Calculated properties

CCSD(T)//ωB97X-D3(BJ) predicts that the gas-phase dissociative electron attachment e⁻ + SiMe2Et → SiMe2⁻ + C2H5 (remark: not checked against measurements) has a thermodynamic threshold (T = 0 K) of 2.04 eV.
r²SCAN-D4//ωB97X-D3(BJ) predicts that the gas-phase dissociative ionization e⁻ + AlH3(SMe2) → AlH3 + Me2S⁺ + 2 e⁻ (remark: not checked against measurements) has a thermodynamic threshold (T = 0 K) of 9.36 eV.